DFT results

formula	symmetry	case	method	remark	result
CoCd2TeO6	Fm-3m	-	revTPSS	-	density of states within about 0.2 eV of the Fermi level 0.552 states/eV per atom; spin polarisation near the Fermi level -92.44 %; largest spin moment on one atom 2.609 μB
CsO	F-43m	at 1 GPa	PBE	-	density of states within about 0.2 eV of the Fermi level 3.295 states/eV per atom; mean Fermi velocity 0.904 10⁵ m/s; enthalpy relative to the Immm structure 685.3 meV/atom
IrRu₃	Cmmm	at 4 GPa	PBEsol	-	density of states within about 0.2 eV of the Fermi level 1.481 states/eV per atom; mean Fermi velocity 4.162 10⁵ m/s; spin polarisation near the Fermi level -4.06 %; largest spin moment on one atom 0.559 μB
PtNiGe₂	Pmc2₁	-2.4% biaxial strain in the (001) plane	WC	-	density of states within about 0.2 eV of the Fermi level 0.283 states/eV per atom
Ag6ZnAl	P4/mmm	-	LDA	doubtful: the k-mesh, or the interpolation on it, may be too coarse	density of states within about 0.2 eV of the Fermi level 0.310 states/eV per atom
PbSnS3	R3m	-	PBE	-	density of states within about 0.2 eV of the Fermi level 0.152 states/eV per atom
ReSSe	-	freestanding sheet	PBE	-	density of states within about 0.2 eV of the Fermi level 0.754 states/eV per atom; mean in-plane Young's modulus of the sheet 80.79 N/m
IrNi3Si4	Pm	+1.5% biaxial strain in the (010) plane	r2SCAN	-	density of states within about 0.2 eV of the Fermi level 0.255 states/eV per atom; energy relative to the unstrained cell 2.522 meV/atom; mean in-plane stress, positive in tension 2.143 GPa
C15 ZrMo₂	-	+1.6% biaxial strain in the (001) plane	vdW-DF-cx	-	density of states within about 0.2 eV of the Fermi level 0.562 states/eV per atom; energy relative to the unstrained cell 6.794 meV/atom; mean in-plane stress, positive in tension 3.700 GPa
CuAu I	-	-	PBE	-	density of states within about 0.2 eV of the Fermi level 0.290 states/eV per atom
InBSF₄	F-43m	-	PBE+SOC	doubtful	density of states within about 0.2 eV of the Fermi level 0.070 states/eV per atom
Bi₂FeAlO₆	P4/mmm	at 1.5 GPa	PBEsol	-	density of states within about 0.2 eV of the Fermi level 0.302 states/eV per atom; spin polarisation near the Fermi level -58.61 %
ordered ZrGe₀.₇₅Sn₀.₂₅	P3m1	-	PBE	-	density of states within about 0.2 eV of the Fermi level 0.635 states/eV per atom
η-Hf₃N₂	R-3m	-	PBE	-	density of states within about 0.2 eV of the Fermi level 0.314 states/eV per atom
VAlO3	R-3	-1.5% biaxial strain in the (0001) plane	revPBE	doubtful: the average over energy may be far from the value at the Fermi level itself, and can even change the other way	density of states within about 0.2 eV of the Fermi level 0.450 states/eV per atom
Hf5C3Al2	C2/m	at 3 GPa	LDA	-	density of states within about 0.2 eV of the Fermi level 0.241 states/eV per atom
NiAuCu₂Sn₄	P3m1	-	LDA	-	density of states within about 0.2 eV of the Fermi level 0.349 states/eV per atom
B2 AlRh	Pm-3m	-	PBEsol	-	density of states within about 0.2 eV of the Fermi level 0.269 states/eV per atom; mean Fermi velocity 5.707 10⁵ m/s; shear modulus (Hill average) 100.0 GPa; Young's modulus (Hill average) 259.5 GPa; elastic constant C11 314.4 GPa; elastic constant C12 162.6 GPa
IrMoO₅	Amm2	+0.8% biaxial strain in the (001) plane	PBE	doubtful	density of states within about 0.2 eV of the Fermi level 0.278 states/eV per atom
MnCoPt₃Ni₃	P-4m2	-2.25% biaxial strain in the (001) plane	r2SCAN	-	density of states within about 0.2 eV of the Fermi level 1.166 states/eV per atom; spin polarisation near the Fermi level 16.08 %; largest spin moment on one atom 3.557 μB
PtPdAuCd	P2/m	+3% biaxial strain in the (001) plane	PBEsol	-	density of states within about 0.2 eV of the Fermi level 0.527 states/eV per atom; mean Fermi velocity 5.590 10⁵ m/s; energy relative to the unstrained cell 22.71 meV/atom; mean in-plane stress, positive in tension 6.964 GPa
ZrTaC₂	R-3m	-	PBEsol	-	density of states within about 0.2 eV of the Fermi level 0.284 states/eV per atom; mean Fermi velocity 7.186 10⁵ m/s
HfZr₄C₂N₃	R-3m	+3.6% uniaxial strain along [0001], other dimensions held	PBE	-	density of states within about 0.2 eV of the Fermi level 0.268 states/eV per atom; energy relative to the unstrained cell 20.68 meV/atom; uniaxial stress, positive in tension 14.47 GPa
HfCr₃N₄	Cmmm	on the lattice of HfTi3N4	PBE	-	density of states within about 0.2 eV of the Fermi level 0.269 states/eV per atom; spin polarisation near the Fermi level 14.13 %; largest spin moment on one atom 2.703 μB